With DFT (r2SCAN), we obtain for RhPb2 (space group #140) a bulk modulus of 92 GPa.